crystal; symmetry; system; method; remark; result
Mg-Pt-Ni-Al compound MgPtNiAl; F-43m; -; HSE03; -; "density of states within about 0.2 eV of the Fermi level 0.388 states/eV per atom; mean Fermi velocity 8.303 10⁵ m/s"
copper indium antimonide (Cu2In2Sb); C2/m; (100) face, slab thickness = 8.6 Å; LDA; doubtful: it includes the strain energy of another functional's geometry; surface energy 0.6 J/m2